Compound & Space group & Case & Method & Lowest optical phonon at the zone centre (negative if imaginary) [cm⁻¹] \\
\hline
In3GaSe3S & R3m, No. 160 & pressure: 1 GPa & PET-OMat-S+D3(BJ) (machine-learned potential) & 20.65 \\